RPBE//rev-vdW-DF2 predicts that the surface reaction CH₂CHCCCHCHC_ads → CHCHCCCHCHC_ads + H_ads on single-crystal Ir(100) has an energy barrier for the surface reaction from the adsorbed initial state of 0.42 eV. RPBE//rev-vdW-DF2 gives HCOOH(a) → HCO(a) + OH(a) on Mo(110) precovered with 2.7 × 10¹⁴ CH₂CHCH₂/cm² (supercell area of 1.12 nm²) an energy barrier for the surface reaction from the adsorbed initial state of 0.38 eV. rev-vdW-DF2 gives the reaction AlH(CH₃)₂I* → AlH(CH₃)I* + CH₃* on Al/Cu-terminated η2-CuAl(001) (axes b < c < a) (remark: this method missed its lab check; the saddle is mainly another motion than the bond's breaking) an energy barrier for the surface reaction from the adsorbed initial state of 0.72 eV. rev-vdW-DF2 gives the C54-TiSi₂(111) surface step SiH₃Cl(a) → SiH₃(a) + Cl(a) (Si-terminated, 1.7 C₆H₆/nm² preadsorbed) (supercell area of 1.82 nm²) (remark: this method missed its lab check on clean surfaces' barriers; a pose with a barely broken bond is lower; an adsorbed state may be short-lived; only an estimate, as no saddle converged) an energy barrier for the surface reaction from the adsorbed initial state of 0.16 eV. r²SCAN+rVV10//rev-vdW-DF2 gives scission of surface-bound Pt(CH₃)₂(CO)₂ into surface-bound Pt(CH₃)(CO)₂ and CH₃ on Pt(111) (remark: the same calculation in rev-vdW-DF2 missed its lab check) an energy barrier for the surface reaction from the adsorbed initial state of 0.62 eV and an Ea,app (from the gas-phase reactant) of -2.61 eV. RPBE//rev-vdW-DF2 gives the reaction vtms* → Si(CH3)2(CHCH2)* + CH3* on Al/Cu-terminated θ-CuAl2(101) (vtms: vinyltrimethylsilane, SiC5H12) (remark: the reactant is unbound in this method, so this means little) an energy barrier for the surface reaction from the adsorbed initial state of 1.65 eV. r²SCAN+rVV10//rev-vdW-DF2 predicts that decomposition of adsorbed Hf(HI)NI₃ to adsorbed HfNI₃ and adsorbed HI on Hf/N-terminated HfN(100) (remark: the same calculation in rev-vdW-DF2 missed its lab check; freeing the products takes more than this barrier; only an estimate, as no saddle converged; a reactant or product has no intact minimum) has an energy barrier for the surface reaction from the adsorbed initial state of 0.32 eV. rev-vdW-DF2 gives the reaction Al(EtCp)I2* → AlI2* + (EtCp)* on Al-terminated Ni2Al3(10-11) (remark: this method missed its lab check; an adsorbate's ring lies on the surface, and has nearly left its metal) an energy barrier for the surface reaction from the adsorbed initial state of 0.53 eV.